DFT results

Compound, Case, Functional, Remark, per-cell infrared absorption intensity for light polarized normal to the surface [km/mol]
a-InGaZnO4 (6.9 OH/nm²), "band of the bend of OH bonded to Ga (one mode per cell) at the reacting site before the step O-H* + Si2Cl6 → O-Si(SiCl3)Cl2* + HCl (SiCl3 = trichlorosilyl), in-plane cell area of 1.2 nm²", DFT (PBEsol), "not checked against measurements; one small patch, and a learned potential made the glass", 17
clean Ru(0001), "band of the skeletal bend at C bonded to O and W (mixed with the skeletal bend at W bonded to five C and four Ru; the higher in wavenumber of 2 such; 5 modes per cell) at the reacting site after the step W(CO)6 → W(CO)5* + CO*, in-plane cell area of 1.0 nm²", rev-vdW-DF2, not checked against measurements; the product may have lower forms, 21
otherwise H-covered Si(001)-2×1, "band of the skeletal bend at B bonded to two Cl and Si (mixed with the skeletal bend at Si bonded to B and three Si; motion of the slab's own bonds; one mode per cell) at the reacting site after the step BCl3(g) → BCl2* + Cl* (at the two atoms of one dimer (bare Si and bare Si)), 2.4 nm² cell", DFT (PBEsol), not checked against measurements; the product may have lower forms, 0.5
α-cristobalite SiO2(101) surface with 4.9 single silanol groups per nm², "band of the O-H stretch of weakly hydrogen-bonded OH bonded to Si (2 modes per cell) at the reacting site before the step O-HfCl3* + MeNH2 → O-HfCl2(NHMe)* + HCl (earlier: HfCl4 binds at O-H and loses Cl as HCl), in-plane cell area of 1.6 nm²", DFT (PBEsol), not checked against measurements, 140